DFT results

Si2N2O, recoiling O atom, sinoite structure, axes c < b < a, bonded to 2 Si, 200-atom cell at 0 K, kicked about 3° off [010], 74° from pointing at a bonded neighbour, on a line that passes 1.6 Å from the Si atom 0.4 Å ahead, one trajectory after a recoil of 18.8 eV by r2SCAN molecular dynamics -> potential energy increase ΔU with respect to the ideal lattice after 312.31 fs 11.21 eV
BN, primary knock-on boron atom, hexagonal BN structure, atom with 3 N neighbours, 192 atoms at 0 K, lattice from r2SCAN+rVV10, recoil direction [0.82 0.18 -1 0.92] (69° from a bond), passing 0.7 Å from the B atom 4.3 Å along the path, one run with a 35.7 eV recoil by r2SCAN molecular dynamics -> potential energy increase ΔU with respect to the ideal lattice after 23.22 fs 26.25 eV, potential energy increase ΔU with respect to the ideal lattice after 35.12 fs 27.94 eV, potential energy increase ΔU with respect to the ideal lattice after 51.38 fs 27.18 eV, potential energy increase ΔU with respect to the ideal lattice after 76.3 fs 26.03 eV, potential energy increase ΔU with respect to the ideal lattice after 115.1 fs 23.64 eV, potential energy increase ΔU with respect to the ideal lattice after 173.04 fs 21.91 eV
GaP (F-43m), primary knock-on phosphorus atom, PKA coordinated by 4 Ga, 144-atom supercell, 0 K, recoil direction [0.17 -1 0.01], 48° from the direction to a bonded neighbor, impact parameter 1.6 Å with the Ga atom 4.2 Å ahead, single trajectory, PKA energy 17.2 eV by r2SCAN molecular dynamics -> potential energy increase ΔU with respect to the ideal lattice after 38.73 fs 11.63 eV, potential energy increase ΔU with respect to the ideal lattice after 57.15 fs 11.01 eV, potential energy increase ΔU with respect to the ideal lattice after 88.67 fs 12.69 eV, potential energy increase ΔU with respect to the ideal lattice after 130.3 fs 12.67 eV, potential energy increase ΔU with respect to the ideal lattice after 197.57 fs 12.15 eV, potential energy increase ΔU with respect to the ideal lattice after 288.86 fs 12.11 eV
HfO2, primary knock-on hafnium atom, monoclinic baddeleyite, a < b < c, β = 99°, bonded to 7 O, 192-atom supercell at 0 K, recoil about 3° off a bond axis, pointing towards that neighbour, 3° from pointing at a bonded neighbour, 112° from the c axis, impact parameter 0.2 Å to the O atom 2.0 Å ahead, single trajectory at 51.4 eV recoil energy by r2SCAN molecular dynamics -> potential energy increase ΔU with respect to the ideal lattice after 8.86 fs 6.92 eV, potential energy increase ΔU with respect to the ideal lattice after 13.08 fs 9.71 eV, potential energy increase ΔU with respect to the ideal lattice after 18.78 fs 17.39 eV, potential energy increase ΔU with respect to the ideal lattice after 27.5 fs 21.79 eV, potential energy increase ΔU with respect to the ideal lattice after 41.27 fs 22.28 eV, potential energy increase ΔU with respect to the ideal lattice after 62.6 fs 28.14 eV
ordered In0.5Ga0.5As, primary knock-on arsenic atom, CuAu-ordered zinc blende lattice, site with 2 Ga and 2 In neighbours, 144-atom simulation cell at 0 K, 9.95 eV recoil launched about 3° from [1-11] and 5° from the nearest bond direction, its line passing 0.2 Å from the Ga atom 2.5 Å in front, single trajectory by r2SCAN molecular dynamics -> potential energy increase ΔU with respect to the ideal lattice after 7.46 fs 0.97 eV, potential energy increase ΔU with respect to the ideal lattice after 9.8 fs 1.80 eV, potential energy increase ΔU with respect to the ideal lattice after 12.27 fs 2.96 eV, potential energy increase ΔU with respect to the ideal lattice after 18.07 fs 5.69 eV, potential energy increase ΔU with respect to the ideal lattice after 28.89 fs 3.65 eV, potential energy increase ΔU with respect to the ideal lattice after 39.48 fs 2.56 eV
InP (F-43m), recoiling P atom, bonded to 4 In, 144-atom cell at 0 K, kicked about 3° off [-1-1-1], 3° from pointing at a bonded neighbour, on a line that passes 0.1 Å from the In atom 2.5 Å ahead, one trajectory after a recoil of 17.2 eV by DFT (r2SCAN) (remark: not checked against measurements; may be off, as a trajectory didn't conserve energy well) -> highest potential energy of any trajectory frame, referenced to the ideal crystal 14.71 eV
AlSb (F-43m), primary knock-on aluminum atom, 4-fold coordinated by Sb, 144 atoms in the cell, 0 K, knock-on direction ≈3° from [100] and 53° from an outward bond vector, Sb atom 4.7 Å ahead and 2.0 Å off that line, one run with recoil energy 14.3 eV by r2SCAN molecular dynamics -> potential energy increase ΔU with respect to the ideal lattice after 36.54 fs 4.66 eV, potential energy increase ΔU with respect to the ideal lattice after 53.52 fs 9.51 eV, potential energy increase ΔU with respect to the ideal lattice after 83.16 fs 9.32 eV, potential energy increase ΔU with respect to the ideal lattice after 119.83 fs 9.97 eV, potential energy increase ΔU with respect to the ideal lattice after 183.13 fs 11.72 eV, potential energy increase ΔU with respect to the ideal lattice after 270.79 fs 9.40 eV
Si3N4, primary knock-on nitrogen atom, β-Si3N4 structure, on a threefold axis, 3-fold coordinated by Si, 182-atom supercell at 0 K, PKA direction [-0.96 1 -0.04 0.97], 15° from the nearest bond direction, impact parameter 0.5 Å with the Si atom 1.7 Å ahead, single trajectory at a PKA energy of 42.8 eV by r2SCAN molecular dynamics -> potential energy increase ΔU with respect to the ideal lattice after 2.32 fs 10.23 eV, potential energy increase ΔU with respect to the ideal lattice after 3.77 fs 25.83 eV, potential energy increase ΔU with respect to the ideal lattice after 5.58 fs 16.09 eV, potential energy increase ΔU with respect to the ideal lattice after 7.89 fs 7.81 eV, potential energy increase ΔU with respect to the ideal lattice after 12.16 fs 12.71 eV, potential energy increase ΔU with respect to the ideal lattice after 17.73 fs 16.81 eV
GaN (P63mc), primary knock-on nitrogen atom, wurtzite-type, 192-atom supercell at 0 K, one trajectory, recoil atom 4-fold coordinated by Ga, launched with 42.8 eV along [-0.79 -0.21 1 -0.34], 40° from head-on with a bonding partner, Ga atom 1.5 Å along the launch line and 1.2 Å off it by HSE06 on r2SCAN geometries (remark: not checked against measurements) -> highest potential energy of any trajectory frame, referenced to the ideal crystal 32.91 eV
MgO (Fm-3m), primary knock-on magnesium atom, 184-atom simulation box at 0 K, individual trajectory at recoil energy 74 eV, 6 bonded O neighbours, impulse along [-1 -0.88 -0.23] at 42° to the direction towards one of them, Mg atom 2.9 Å forward along the recoil axis and 0.6 Å off it by PBEsol on r2SCAN geometries (remark: not checked against measurements) -> highest potential energy of any trajectory frame, referenced to the ideal crystal 45.16 eV
WS2, primary knock-on sulfur atom, 2H, bonded to 3 W, 150 atoms at 0 K, r2SCAN+rVV10 lattice, kick [0.7 0.3 -1 0.48], 31° off bond, 0.8 Å impact parameter with the S atom 4.4 Å ahead, one run after a 56.3 eV kick by DFT (r2SCAN) (remark: not checked against measurements) -> highest potential energy of any trajectory frame, referenced to the ideal crystal 40.74 eV
MoS2, primary knock-on sulfur atom, 2H polytype, coordination 3 to Mo, 150-atom box at 0 K, r2SCAN+rVV10-relaxed lattice, recoil direction about 3° from [0001], 47° away from a neighbour bond, impact parameter 0.2 Å relative to the S atom 3.1 Å ahead, single 32.6 eV recoil trajectory by HSE06 on r2SCAN geometries (remark: not checked against measurements) -> highest potential energy of any trajectory frame, referenced to the ideal crystal 24.80 eV
GaSb (F-43m), primary knock-on antimony atom, 144-atom simulation box at 0 K, individual trajectory at recoil energy 17.2 eV, 4 bonded Ga neighbours, impulse along [-0.08 -1 -0.75] at 33° to the direction towards one of them, Sb atom 4.3 Å forward along the recoil axis and 0.7 Å off it by r2SCAN molecular dynamics -> potential energy increase ΔU with respect to the ideal lattice after 75.79 fs 8.31 eV, potential energy increase ΔU with respect to the ideal lattice after 113.71 fs 11.12 eV, potential energy increase ΔU with respect to the ideal lattice after 173.84 fs 13.11 eV, potential energy increase ΔU with respect to the ideal lattice after 256.34 fs 13.47 eV, potential energy increase ΔU with respect to the ideal lattice after 383.84 fs 11.73 eV, potential energy increase ΔU with respect to the ideal lattice after 578.84 fs 10.38 eV
WSe2, primary knock-on tungsten atom, 2H phase, Se coordination 6, 150 atoms, 0 K, r2SCAN+rVV10 a and c, Miller-Bravais recoil direction [-1 0.5 0.5 0.29], 24° from the nearest bond, impact parameter 1.0 Å relative to the Se atom 2.3 Å ahead, one trajectory, recoil energy 35.7 eV by DFT (r2SCAN) (remark: not checked against measurements) -> highest potential energy of any trajectory frame, referenced to the ideal crystal 27.10 eV